We ran PW6B95-D3(BJ)//ωB97X-D3(BJ) on the gas-phase addition WOF4 + HBr → W(OH)BrF4 (remark: not checked against measurements) and found that its H(products) − H(reactants) at 298 K is -2.0 kJ mol⁻¹.
When the gas-phase ligand exchange Ti(N(CH3)2)2Cl2 + BH3 → TiH(N(CH3)2)2Cl + BH2Cl is calculated with r2SCAN-D4//ωB97X-D3(BJ) (remark: not checked against measurements), the H(products) − H(reactants) at 298 K is 98.8 kJ mol⁻¹.
We ran PW6B95-D3(BJ)//ωB97X-D3(BJ) on the gas-phase ligand exchange GeCl(CH3)3 + Al(CH3)3 → Ge(CH3)4 + Al(CH3)2Cl (remark: not checked against measurements) and found that its H(products) − H(reactants) at 298 K is -64.0 kJ mol⁻¹.
We ran PBE0-D3(BJ)//ωB97X-D3(BJ) on the gas-phase reaction RuH2(O)F2 + H2 → RuH3(O)F + HF (remark: the same calculation in ωB97M-V missed its lab check on transition metals' reaction enthalpies; a species has a lower, rearranged form) and found that its H(products) − H(reactants) at 298 K is -46.5 kJ mol⁻¹.
We ran r2SCAN-D4//ωB97X-D3(BJ) on the metathesis reaction SiH(OCH3)3 + BH3 → SiH2(OCH3)2 + BH2OCH3 in the gas phase (remark: not checked against measurements) and found that its H(products) − H(reactants) at 298 K is -37.5 kJ mol⁻¹.
We ran r2SCAN-D4//ωB97X-D3(BJ) on the gas-phase reaction of IrH(CO)3 with Si2H6 giving the oxidative-addition product IrH(SiH3)2(CO)3 (remark: the same calculation in ωB97M-V missed its lab check on transition metals' reaction enthalpies) and found that its H(products) − H(reactants) at 298 K is -143.7 kJ mol⁻¹.
When the gas-phase reaction RhCl(PF3)2 + H2O2 → Rh(OOH)(PF3)2 + HCl is calculated with ωB97M-V//ωB97X-D3(BJ) (remark: this method missed its lab check on transition metals' reaction enthalpies), the H(products) − H(reactants) at 298 K is 26.9 kJ mol⁻¹, the reaction Gibbs energy ΔrG at 100 °C and 1 bar is 36.9 kJ mol⁻¹, the reaction Gibbs energy ΔrG at 200 °C and 1 bar is 39.3 kJ mol⁻¹, the reaction Gibbs energy ΔrG at 300 °C and 1 bar is 41.5 kJ mol⁻¹ and the reaction Gibbs energy ΔrG at 400 °C and 1 bar is 43.6 kJ mol⁻¹.
We ran PBE0-D3(BJ)//ωB97X-D3(BJ) on the gas-phase abstraction MoCp2Cl2 + CH3 → MoCp2Cl + CH3Cl (remark: the same calculation in ωB97M-V missed its lab check on transition metals' reaction enthalpies) and found that its H(products) − H(reactants) at 298 K is -67.6 kJ mol⁻¹.
When the gas-phase oxidative addition Ir(acac)(CO) + HBr → IrH(acac)Br(CO) (acac: acetylacetonate) is calculated with PW6B95-D3(BJ)//ωB97X-D3(BJ) (remark: the same calculation in ωB97M-V missed its lab check on transition metals' reaction enthalpies), the H(products) − H(reactants) at 298 K is -214.8 kJ mol⁻¹.
We ran ωB97M-V//ωB97X-D3(BJ) on the gas-phase abstraction Sn(CH3)4 + NH2 → Sn(CH2)(CH3)3 + NH3 and found that its H(products) − H(reactants) at 298 K is -17.4 kJ mol⁻¹, its reaction Gibbs energy ΔrG at 100 °C and 1 bar is -29.2 kJ mol⁻¹, its reaction Gibbs energy ΔrG at 200 °C and 1 bar is -32.3 kJ mol⁻¹, its reaction Gibbs energy ΔrG at 300 °C and 1 bar is -35.4 kJ mol⁻¹ and its reaction Gibbs energy ΔrG at 400 °C and 1 bar is -38.5 kJ mol⁻¹.
When the gas-phase reaction BCl3 + PH3 → BCl2PH2 + HCl is calculated with r2SCAN-D4//ωB97X-D3(BJ), the H(products) − H(reactants) at 298 K is 58.0 kJ mol⁻¹.
We ran PBE0-D3(BJ)//ωB97X-D3(BJ) on the homogeneous gas reaction MoO2Cl2 + GeH2 → MoO2(GeH2Cl)Cl (bond insertion) (remark: the same calculation in ωB97M-V missed its lab check on transition metals' reaction enthalpies) and found that its H(products) − H(reactants) at 298 K is -144.3 kJ mol⁻¹.
When the gas-phase insertion HfF4 + SiHCl → Hf(SiHClF)F3 is calculated with r2SCAN-D4//ωB97X-D3(BJ) (remark: the same calculation in ωB97M-V missed its lab check on transition metals' reaction enthalpies; an atom bridges the metal and another atom in the product), the H(products) − H(reactants) at 298 K is -113.5 kJ mol⁻¹.
When the gas-phase silylation Al(N(CH3)2)3 + Si2H6 → Al(N(CH3)2)2(SiH3) + SiH3N(CH3)2 is calculated with PBE0-D3(BJ)//ωB97X-D3(BJ) (remark: not checked against measurements), the H(products) − H(reactants) at 298 K is 24.6 kJ mol⁻¹.
We ran ωB97M-V//ωB97X-D3(BJ) on the gas-phase ligand exchange PtH2(MeCp)(CH3) + BH3 → PtH3(MeCp) + BH2CH3 (remark: not checked against measurements) and found that its H(products) − H(reactants) at 298 K is -81.3 kJ mol⁻¹, its reaction Gibbs energy ΔrG at 100 °C and 1 bar is -91.2 kJ mol⁻¹, its reaction Gibbs energy ΔrG at 200 °C and 1 bar is -94.1 kJ mol⁻¹, its reaction Gibbs energy ΔrG at 300 °C and 1 bar is -97.1 kJ mol⁻¹ and its reaction Gibbs energy ΔrG at 400 °C and 1 bar is -100.2 kJ mol⁻¹.
When the gas-phase reaction Ru(C2H5)Cp(CO)2 + SiF(OH)(OSiH3)2 → Ru(OSiF(OSiH3)2)Cp(CO)2 + C2H6 (second reactant: a molecular model of a silanol beside a fluoride; surface modeled: silica) is calculated with PBE0-D3(BJ)//ωB97X-D3(BJ) (remark: not checked against measurements), the H(products) − H(reactants) at 298 K is -22.8 kJ mol⁻¹.
We ran PBE0-D3(BJ)//ωB97X-D3(BJ) on the gas-phase protolysis Ru(MeCp)2 + HCl → Ru(MeCp)Cl + MeCpH (MeCpH: 1-methylcyclopentadiene) (remark: the same calculation in ωB97M-V missed its lab check on transition metals' reaction enthalpies) and found that its H(products) − H(reactants) at 298 K is 190.3 kJ mol⁻¹.
When the gas-phase ligand exchange NiCl2 + Ga(CH3)3 → Ni(CH3)Cl + Ga(CH3)2Cl is calculated with PW6B95-D3(BJ)//ωB97X-D3(BJ) (remark: not checked against measurements), the H(products) − H(reactants) at 298 K is 7.8 kJ mol⁻¹.
When the gas-phase reaction WOClI3 + HI → WOI4 + HCl is calculated with ωB97M-V//ωB97X-D3(BJ) (remark: this method missed its lab check on transition metals' reaction enthalpies), the H(products) − H(reactants) at 298 K is 10.3 kJ mol⁻¹, the reaction Gibbs energy ΔrG at 100 °C and 1 bar is 16.2 kJ mol⁻¹, the reaction Gibbs energy ΔrG at 200 °C and 1 bar is 18.1 kJ mol⁻¹, the reaction Gibbs energy ΔrG at 300 °C and 1 bar is 20.0 kJ mol⁻¹ and the reaction Gibbs energy ΔrG at 400 °C and 1 bar is 22.1 kJ mol⁻¹.
When the gas-phase silylation YCl3 + Si2Cl6 → Y(SiCl3)Cl2 + SiCl4 is calculated with PBE0-D3(BJ)//ωB97X-D3(BJ) (remark: not checked against measurements; a species has a lower isomer; an atom bridges the metal and another atom in the product), the H(products) − H(reactants) at 298 K is 62.0 kJ mol⁻¹.
We ran PBE0-D3(BJ)//ωB97X-D3(BJ) on the reaction of WO2Cl2 with Si2Cl6 to form WO2(SiCl3)Cl and SiCl4 in the gas phase (remark: not checked against measurements) and found that its H(products) − H(reactants) at 298 K is 36.6 kJ mol⁻¹.
When the gas-phase protolysis WH2Cp2 + PH3 → WH(PH2)Cp2 + H2 is calculated with PW6B95-D3(BJ)//ωB97X-D3(BJ) (remark: the same calculation in ωB97M-V missed its lab check on transition metals' reaction enthalpies), the H(products) − H(reactants) at 298 K is -5.4 kJ mol⁻¹.
When the gas-phase abstraction Ru(C6H6)(chd) + O → Ru(cyclo[CH2CHCHCHCHCH])(C6H6) + OH (chd: 1,3-cyclohexadiene) is calculated with PW6B95-D3(BJ)//ωB97X-D3(BJ) (remark: the same calculation in ωB97M-V missed its lab check on transition metals' reaction enthalpies), the H(products) − H(reactants) at 298 K is -79.4 kJ mol⁻¹.
When the gas-phase reaction Ru(C2H5)Cp(CO)2 + C6H5OH → Ru(OC6H5)Cp(CO)2 + C2H6 (second reactant: a molecular model of a phenolic hydroxyl; surface modeled: an oxidised carbon mask, or a resist) is calculated with ωB97M-V//ωB97X-D3(BJ) (remark: not checked against measurements), the H(products) − H(reactants) at 298 K is -13.9 kJ mol⁻¹, the reaction Gibbs energy ΔrG at 100 °C and 1 bar is -4.7 kJ mol⁻¹, the reaction Gibbs energy ΔrG at 200 °C and 1 bar is -1.4 kJ mol⁻¹, the reaction Gibbs energy ΔrG at 300 °C and 1 bar is 2.2 kJ mol⁻¹ and the reaction Gibbs energy ΔrG at 400 °C and 1 bar is 5.9 kJ mol⁻¹.
When the gas-phase protolysis InCp + CH3OH → In(CH3O) + CpH is calculated with PBE0-D3(BJ)//ωB97X-D3(BJ), the H(products) − H(reactants) at 298 K is 74.0 kJ mol⁻¹.
We ran r2SCAN-D4//ωB97X-D3(BJ) on the gas-phase oxidative addition TaHCp2 + Cl2 → TaHCp2Cl2 (remark: the same calculation in ωB97M-V missed its lab check on transition metals' reaction enthalpies; strong spin-orbit coupling is left out) and found that its H(products) − H(reactants) at 298 K is -456.7 kJ mol⁻¹.
When the gas-phase protolysis Ru(acac)3 + HI → Ru(acac)2I + Hacac (Hacac: acetylacetone (enol), acac: acetylacetonate) is calculated with ωB97M-V//ωB97X-D3(BJ) (remark: this method missed its lab check on transition metals' reaction enthalpies), the H(products) − H(reactants) at 298 K is 47.7 kJ mol⁻¹, the reaction Gibbs energy ΔrG at 100 °C and 1 bar is 28.4 kJ mol⁻¹, the reaction Gibbs energy ΔrG at 200 °C and 1 bar is 23.0 kJ mol⁻¹, the reaction Gibbs energy ΔrG at 300 °C and 1 bar is 17.8 kJ mol⁻¹ and the reaction Gibbs energy ΔrG at 400 °C and 1 bar is 12.6 kJ mol⁻¹.
When the gas-phase reaction InHCl2 + H2 → InH2Cl + HCl is calculated with CCSD(T)//ωB97X-D3(BJ), the H(products) − H(reactants) at 298 K is 97.5 kJ mol⁻¹.
When the abstraction reaction O + Cu(Me-amd) → OH + Cu(CH3NC(CH3)NCH2) (gas phase) (Me-amd: N,N'-dimethylacetamidinate) is calculated with r2SCAN-D4//ωB97X-D3(BJ) (remark: the same calculation in ωB97M-V missed its lab check on transition metals' reaction enthalpies), the H(products) − H(reactants) at 298 K is -145.7 kJ mol⁻¹.
When the gas-phase protolysis Ga(CH3)2(NH2) + NH3 → Ga(CH3)(NH2)2 + CH4 is calculated with PW6B95-D3(BJ)//ωB97X-D3(BJ), the H(products) − H(reactants) at 298 K is -51.7 kJ mol⁻¹.
We ran ωB97M-V//ωB97X-D3(BJ) on the gas-phase abstraction MoO2(acac)2 + CH3 → MoO2(CH3C(O)CHC(CH2)O)(acac) + CH4 (acac: acetylacetonate) (remark: this method missed its lab check on transition metals' reaction enthalpies) and found that its H(products) − H(reactants) at 298 K is -50.2 kJ mol⁻¹, its reaction Gibbs energy ΔrG at 100 °C and 1 bar is -49.0 kJ mol⁻¹, its reaction Gibbs energy ΔrG at 200 °C and 1 bar is -48.5 kJ mol⁻¹, its reaction Gibbs energy ΔrG at 300 °C and 1 bar is -47.9 kJ mol⁻¹ and its reaction Gibbs energy ΔrG at 400 °C and 1 bar is -47.2 kJ mol⁻¹.
When the gas-phase ligand exchange Ni(tmeda)Cl2 + SiH3N(CH3)2 → Ni(N(CH3)2)(tmeda)Cl + SiH3Cl (tmeda: tetramethylethylenediamine) is calculated with r2SCAN-D4//ωB97X-D3(BJ) (remark: not checked against measurements), the H(products) − H(reactants) at 298 K is 96.2 kJ mol⁻¹.